{"compound": "pristine Ru(0001)", "system": "reaction Ru(EtCp)2 → C14H17Ru* + H* (by C-H scission; Ru(EtCp)2 = bis(ethylcyclopentadienyl)ruthenium) at a full inhibitor layer of pyridine (bound by pyridine → pyridine*; 2.5 per nm²), less one molecule per cell,, 1.57 nm² cell, gas at 10 Pa", "method": "transition-state theory on rev-vdW-DF2//r²SCAN+rVV10", "remark": "not checked against measurements; assumes that the H is carried off; with estimated vibrations", "log10 of the net rate per site in s⁻¹, ignoring competing reactions (150 °C)": -1.4, "log10 of the net rate per site in s⁻¹, ignoring competing reactions (250 °C)": -1.5, "log10 of the net rate per site in s⁻¹, ignoring competing reactions (350 °C)": -1.4}
{"compound": "polar dissociation of an isolated RhBr3 molecule to RhBr2⁺ and Br⁻ by electron impact", "method": "ωB97M-V//ωB97X-D3(BJ)", "remark": "not checked against measurements; a ground state's spin is unsure", "thermochemical threshold energy at 0 K [eV]": 8.02}
{"compound": "clean (010) face of orthorhombic NiSi (Pnma, shortest axis b)", "system": "surface Si atom (bonded to 4 Ni and Si, and to Si of the adsorbate; 0.1 Å above the adsorbate-free surface's top heavy atom) beside reacted SiH3Cl (split into SiH3 (on Ni and Si) and Cl (on Si)), coverage 0.89 per nm²", "method": "r²SCAN on r²SCAN+rVV10 geometries", "remark": "the thin slab distorts; the surface is metastable, as it has a lower form; other products may be lower", "Bader charge of Si (ground state) [e]": 0.30, "Bader charge of Si (with the core hole, counting its charge) [e]": -0.76}
{"compound": "clean amorphous InGaZnO4", "system": "N atom (bonded to 2 C and In, and to In of the surface) of intact adsorbed In(NMe2)3, coverage 0.86 per nm²", "method": "r²SCAN+rVV10", "remark": "one small patch, and a learned potential made the glass", "shortest bond length N-C [Å]": 1.46, "longest bond length N-C [Å]": 1.47, "bond length N-In [Å]": 2.31, "bond length N-In (to the surface) [Å]": 2.26, "height above the adsorbate-free surface's top heavy atom [Å]": 0.9}
{"compound": "gaseous BF3(SMe2)⁻", "system": "doublet, in loosely held pieces, anion of: (dimethyl sulfide)trifluoroboron", "method": "ωB97X-D3(BJ)", "shortest B-F distance [Å]": 1.402, "B-S distance [Å]": 1.957}
{"compound": "slab model of the monoclinic Hf0.5Zr0.5O2 (011) surface (P21/c, free-standing, 3 cation layers)", "system": "Hf and Zr in alternate planes, bare", "method": "r²SCAN+rVV10", "remark": "this method missed its lab check", "change from the bulk in the spacing between cation layers 1 and 2 (counted from the face with the higher vacuum level) [%]": -6.5, "change from the bulk in the spacing between cation layers 2 and 3 (counted from the face with the higher vacuum level) [%]": -5.1}
{"compound": "slab model of the monoclinic HfO2 (100) surface (P21/c, free-standing, 6 cation layers)", "system": "bare", "method": "r²SCAN+rVV10", "remark": "not checked against measurements", "surface energy (mean of both faces) [J/m2]": 2.20, "energy relative to the bulk monoclinic (P21/c) phase [meV per cation]": 623.1, "magnitude of the difference between its faces' vacuum levels [eV]": 0.00}
{"compound": "a-Si3N4 surface bearing 4.3 NH2 groups and 4.3 NH groups per nm²", "system": "bis(ethylcyclopentadienyl)ruthenium adsorbed on a full inhibitor layer of pivalic acid (bound by tBuCOOH + NH2* → C5H9O2* + NH3; 3.4 per nm²), less one molecule per cell,, 1.16 nm² cell", "method": "transition-state theory on r²SCAN+rVV10", "remark": "not checked against measurements; one patch of a glass that a learned potential made; the slab has a lower form; with estimated vibrations", "Arrhenius activation energy of molecular desorption (250 °C) [eV]": 0.73, "log10 of the prefactor of molecular desorption in s⁻¹ (250 °C)": 18.2, "log10 of the rate constant of molecular desorption in s⁻¹ (150 °C)": 9.5, "log10 of the rate constant of molecular desorption in s⁻¹ (250 °C)": 11.2, "log10 of the rate constant of molecular desorption in s⁻¹ (350 °C)": 12.3}
{"compound": "[Mg(H2O)6]²⁺ + NO3⁻ = [Mg(NO3)(H2O)5]⁺ + H2O (aqueous)", "system": "ligand, in any protonation state: nitrate", "method": "r²SCAN-D4/SMD//B3LYP-D4 with no outer waters", "remark": "the same calculation in ωB97M-V/SMD missed its lab check; the method's mean absolute error on like measurements is 8.8 log units", "log10 of the binding constant at 25 °C": 0.9}
{"compound": "silicon", "system": "Ir on a lattice site (Ir_Si), charge +1, no free-carrier scattering, 1e20 defects/cm³", "method": "PBEsol (partly with r²SCAN force constants) + T-matrix and Boltzmann transport", "remark": "the same calculation in r2SCAN missed its lab check on dopants that give free carriers; from a small supercell, whose images affect the defect strongly", "mean phonon-defect scattering rate from the force-constant change alone (1 THz) [ns⁻¹]": 0.066, "mean phonon-defect scattering rate from the force-constant change alone (1.5 THz) [ns⁻¹]": 0.33, "mean phonon-defect scattering rate from the force-constant change alone (2 THz) [ns⁻¹]": 1.1, "mean phonon-defect scattering rate from the force-constant change alone (3 THz) [ns⁻¹]": 14, "mean phonon-defect scattering rate from the force-constant change alone (4 THz) [ns⁻¹]": 61, "mean phonon-defect scattering rate from the force-constant change alone (6 THz) [ns⁻¹]": 71}
{"compound": "gaseous Co(Me-amd)2", "system": "Me-amd: N,N'-dimethylacetamidinate", "method": "ωB97M-V//PBE0-D3(BJ)", "remark": "a ground state's spin is unsure", "energy of the doublet relative to the quartet [kJ/mol]": 27.7}
{"compound": "hcp Sr", "space_group": "P63/mmc", "system": "r2SCAN structure", "method": "r²SCAN with spin–orbit coupling + Boltzmann transport with a constant relaxation time", "remark": "the same calculation in r2SCAN missed its lab check on Hall coefficients for a constant mean free path", "ordinary weak-field Hall coefficient at 295 K (negative if electron-like) (field along a) [×10⁻¹⁰ m³/C]": 1.36, "ordinary weak-field Hall coefficient at 295 K (negative if electron-like) (field along c) [×10⁻¹⁰ m³/C]": 16.7, "ordinary weak-field Hall coefficient at 295 K (negative if electron-like) (averaged over directions) [×10⁻¹⁰ m³/C]": 6.49}
{"compound": "step in which adsorbed CH2C(O)CHCHCH and adsorbed O react to give adsorbed CH2C(O)CHCCH and adsorbed OH on Mo(110)", "method": "harmonic transition-state theory on optB88-vdW//rev-vdW-DF2", "remark": "the same calculation in rev-vdW-DF2 missed its lab check on barriers", "log10 of the forward rate constant in s⁻¹ (200 °C, per site at unit coverages)": -3.6, "log10 of the forward rate constant in s⁻¹ (300 °C, per site at unit coverages)": -0.6, "log10 of the forward rate constant in s⁻¹ (400 °C, per site at unit coverages)": 1.5, "log10 of the backward rate constant in s⁻¹ (300 °C, per site at unit coverages)": 5.2}
{"compound": "unimolecular decomposition of gaseous In(CF3)⁺ to CF3⁺ and atomic indium", "method": "ωB97M-V//ωB97X-D3(BJ)", "remark": "not checked against measurements", "dissociation energy at 0 K [eV]": 3.31}
{"compound": "isolated neutral Se–Rh atom pair", "system": "lowest electronic state found, positive if the Rh end is positive", "method": "scalar-relativistic r²SCAN", "dipole moment (1.3 Å apart) [D]": 0.09, "dipole moment (1.4 Å apart) [D]": 0.48, "dipole moment (1.5 Å apart) [D]": 0.31, "dipole moment (1.6 Å apart) [D]": 0.58, "dipole moment (1.8 Å apart) [D]": 1.72, "dipole moment (2 Å apart) [D]": 2.37}
{"compound": "hexagonal SnTa3S6", "space_group": "#193", "system": "r2SCAN structure", "method": "PBEsol + Boltzmann transport with a constant mean free path", "remark": "the same calculation in r2SCAN missed its lab check; so anisotropic that a polycrystal's value can lie far from the mean", "ordinary weak-field Hall coefficient at 295 K (negative if electron-like) (field along a) [×10⁻¹⁰ m³/C]": 10.0, "ordinary weak-field Hall coefficient at 295 K (negative if electron-like) (field along c) [×10⁻¹⁰ m³/C]": 15.3, "ordinary weak-field Hall coefficient at 295 K (negative if electron-like) (averaged over directions) [×10⁻¹⁰ m³/C]": 11.8}
{"compound": "*Al(CH3)Cl2 → *Al(CH3)Cl + *Cl on the Al/Rh-terminated RhAl(110) facet", "method": "harmonic transition-state theory on RPBE//rev-vdW-DF2", "remark": "no saddle was found on the path", "log10 of the backward rate constant in s⁻¹ (300 °C, per site at unit coverages)": 12.2, "log10 of the reaction probability per collision from the gas (300 °C)": 0.0}
{"compound": "layered hexagonal Al0.83Sc0.17N doped with 8.33 cat% Gd, held flat", "system": "stress-free, one quasi-random Al36Sc8Gd4N48 cell", "method": "HSE06 on r²SCAN+rVV10 geometries", "remark": "not checked against measurements", "energy relative to the wurtzite phase [meV per formula unit]": 167.1}
{"compound": "W replacing Hf near the interface of an amorphous HfO2 layer on amorphous InGa3Zn2O8", "system": "0.6 Å into the amorphous HfO2 from interface 2, at a site bonded to 6 O", "method": "HSE06 hybrid DFT", "remark": "one site in one model; this method missed its lab check", "isotropic W-183 hyperfine coupling of the atom with the most spin (charge state +1) [MHz]": -117.4}
{"compound": "reaction WO2Cl2(g) + e⁻ → WOCl2⁻(g) + O(g)", "method": "B2GP-PLYP-D3(BJ)//ωB97X-D3(BJ)", "remark": "not checked against measurements", "thermochemical threshold energy at 0 K [eV]": 5.34}
{"compound": "V_O defect in amorphous In-Zn oxide, In/Zn = 1/1", "system": "162-atom sample no. 2", "method": "r²SCAN + transition-state theory", "remark": "a learned potential made the glass; not checked against measurements", "log10 of the defect's diffusivity in cm²/s (at 100 °C, Fermi level at the conduction band minimum, with trapping at charge 0)": -20.3, "log10 of the defect's diffusivity in cm²/s (at 200 °C, Fermi level at the conduction band minimum, with trapping at charge 0)": -16.5, "log10 of the defect's diffusivity in cm²/s (at 300 °C, Fermi level at the conduction band minimum, with trapping at charge 0)": -14.1, "log10 of the defect's diffusivity in cm²/s (at 400 °C, Fermi level at the conduction band minimum, with trapping at charge 0)": -12.4}
{"compound": "Mg", "space_group": "Im-3m", "method": "TASK", "remark": "not checked against measurements; the lattice has imaginary phonons at 295 K in one or more functionals", "Fermi surface area summed over both spins [Å⁻²]": 27.1, "mean Fermi velocity [×10⁵ m/s]": 12.5, "density of states at the Fermi level [states/(eV atom)]": 0.326}
{"compound": "bare W(110) surface", "system": "C atom (in CH3; bonded to 3 H, and to 3 W of the surface; one of 2 alike) of reacted GaMe3 (split into CH3Ga (on W) and 2 × CH3 (on W)), coverage 0.88 per nm²", "method": "r²SCAN on r²SCAN+rVV10 geometries", "remark": "other products may be lower", "Bader charge of C (ground state) [e]": -0.62, "Bader charge of C (with the core hole, counting its charge) [e]": -1.32, "adsorbate's gain of Bader electrons with the core hole (which overstates the charge transfer)": 0.67, "range of the initial-state C 1s shifts over the like atoms (highest less lowest) [eV]": 0.08}
{"compound": "reaction PbI2(g) → PbI(g) + I(g)", "method": "B2GP-PLYP-D3(BJ)//ωB97X-D3(BJ)", "remark": "not checked against measurements", "bond dissociation energy at 0 K [eV]": 2.38}